{"formula": "SrInF5", "sg": "C2/c", "case": "electrons", "xc": "HSE06 + spin-orbit coupling", "maximum power factor divided by relaxation time at 300 K [×10¹⁰ W/(m K² s)]": 3.2, "maximum power factor divided by relaxation time at 600 K [×10¹⁰ W/(m K² s)]": 8.9, "maximum power factor divided by relaxation time at 900 K [×10¹⁰ W/(m K² s)]": 16}
{"formula": "Ba3In2O5Te", "sg": "No. 123", "case": "n-type carriers", "xc": "r2SCAN + spin-orbit coupling", "remark": "The undoped crystal's own electrons and holes change the coefficient by 10 μV/K or more up to 10¹⁹ per cm³ at 300 K, up to 10¹⁹ at 600 K and up to 10¹⁹ at 900 K, and the second set's often at heavier doping and lower temperature too. Those values hang on the gap, and on giving electrons and holes the same relaxation time. r2SCAN usually makes a gap too narrow. HSE06 gives these bands a gap of 0.42 eV", "maximum power factor divided by relaxation time at 300 K [×10¹⁰ W/(m K² s)]": 1.7, "maximum power factor divided by relaxation time at 600 K [×10¹⁰ W/(m K² s)]": 4.6, "maximum power factor divided by relaxation time at 900 K [×10¹⁰ W/(m K² s)]": 8.2}
{"formula": "Ba3CaSn2O6", "sg": "No. 164", "case": "n-type carriers", "xc": "r2SCAN + spin-orbit coupling", "maximum power factor divided by relaxation time at 300 K [×10¹⁰ W/(m K² s)]": 13, "maximum power factor divided by relaxation time at 600 K [×10¹⁰ W/(m K² s)]": 40, "maximum power factor divided by relaxation time at 900 K [×10¹⁰ W/(m K² s)]": 62}
{"formula": "kesterite Ag2ZnSiSe4", "case": "n-type carriers", "xc": "r2SCAN + spin-orbit coupling", "maximum power factor divided by relaxation time at 300 K [×10¹⁰ W/(m K² s)]": 1.5, "maximum power factor divided by relaxation time at 600 K [×10¹⁰ W/(m K² s)]": 4.0, "maximum power factor divided by relaxation time at 900 K [×10¹⁰ W/(m K² s)]": 7.2}
{"formula": "TlSb4F13", "sg": "No. 82", "case": "n-type carriers", "xc": "HSE06 + spin-orbit coupling", "maximum power factor divided by relaxation time at 300 K [×10¹⁰ W/(m K² s)]": 6.6, "maximum power factor divided by relaxation time at 600 K [×10¹⁰ W/(m K² s)]": 15, "maximum power factor divided by relaxation time at 900 K [×10¹⁰ W/(m K² s)]": 19}
{"formula": "LiSr2NH2", "sg": "No. 62", "case": "n-type carriers", "xc": "r2SCAN + spin-orbit coupling", "maximum power factor divided by relaxation time at 300 K [×10¹⁰ W/(m K² s)]": 11, "maximum power factor divided by relaxation time at 600 K [×10¹⁰ W/(m K² s)]": 32, "maximum power factor divided by relaxation time at 900 K [×10¹⁰ W/(m K² s)]": 44}
{"formula": "MgHg3Te4", "sg": "P-43m", "case": "holes", "xc": "r2SCAN + spin-orbit coupling", "remark": "The undoped crystal's own electrons and holes change the coefficient by 10 μV/K or more up to 10¹⁸ per cm³ at 300 K, up to 10¹⁹ at 600 K and up to 10¹⁹ at 900 K, and the second set's often at heavier doping and lower temperature too. Those values, of which some even have their sign reversed, hang on the gap, and on giving electrons and holes the same relaxation time. r2SCAN usually makes a gap too narrow. HSE06 gives these bands a gap of 0.48 eV", "maximum power factor divided by relaxation time at 300 K [×10¹⁰ W/(m K² s)]": 5.3, "maximum power factor divided by relaxation time at 600 K [×10¹⁰ W/(m K² s)]": 15, "maximum power factor divided by relaxation time at 900 K [×10¹⁰ W/(m K² s)]": 32}
{"formula": "HgGaSbTe", "sg": "No. 160", "case": "n-type carriers", "xc": "r2SCAN + spin-orbit coupling", "remark": "The undoped crystal's own electrons and holes change the coefficient by 10 μV/K or more up to 10¹⁸ per cm³ at 300 K, up to 10¹⁹ at 600 K and up to 10¹⁹ at 900 K, and the second set's often at heavier doping and lower temperature too. Those values hang on the gap, and on giving electrons and holes the same relaxation time. r2SCAN can close a real gap. HSE06 gives these bands a gap of 0.01 eV", "maximum power factor divided by relaxation time at 300 K [×10¹⁰ W/(m K² s)]": 7.9, "maximum power factor divided by relaxation time at 600 K [×10¹⁰ W/(m K² s)]": 27, "maximum power factor divided by relaxation time at 900 K [×10¹⁰ W/(m K² s)]": 51}